Q: What does r2SCAN+rVV10 give for the reaction NH2* + H2S → SH* + NH3 (surface group's replacement) on GaN(10-10) fully covered by NH2 on the top Ga sites and H on the top N sites, one per site (0.99 nm² supercell)?
A: The new Ga-S bond length in the product is 2.24 Å.

Task: estimate the a collision-limit estimate on r2SCAN-D4//PBE0-D3(BJ) result for the gas-phase reaction W(PF3)3 → W(PF3)2 + PF3 (remark: not checked against measurements).
Answer: log10 of an upper bound on the high-pressure rate constant in s⁻¹ at 200 °C -10.3, log10 of an upper bound on the high-pressure rate constant in s⁻¹ at 300 °C -4.7 and log10 of an upper bound on the high-pressure rate constant in s⁻¹ at 400 °C -0.9